- CuAl2 (I4/mcm), K migration by the vacancy mechanism, on Al's site, paired with a vacancy of Al: optB86b-vdW on r²SCAN geometries (remark: not checked against measurements) solute–vacancy binding enthalpy at 0 K (positive when the pair is bound) 1.39 eV
- NbC (No. 225), vacancy-mediated Os diffusion, substitutional on the C site, paired with V_C: r²SCAN (remark: not checked against measurements) solute–vacancy binding enthalpy at 0 K (positive when the pair is bound) -0.01 eV
- Ni3Si (No. 221), vacancy-mediated Ga diffusion, substitutional on the Ni site, paired with V_Ni: RPBE on r²SCAN geometries (remark: not checked against measurements) solute–vacancy binding enthalpy at 0 K (positive when the pair is bound) 0.21 eV
- TaN (No. 187), vacancy-mediated Ga diffusion, substitutional on the N site, paired with V_N: optB86b-vdW on r²SCAN geometries (remark: not checked against measurements; may not be converged with the cell's size) solute–vacancy binding enthalpy at 0 K (positive when the pair is bound) 0.78 eV